Simulation summary

Formula, Method, Remark, Relative energy of the surface-bond-cleaving geometry versus the lowest-lying intact geometry [eV]
Co_n cluster (n = 4) on a clean wurtzite ZnO(10-10) slab, r2SCAN+rVV10, "this method missed its lab check; reactions weren't searched for, so a lower one may exist", -0.54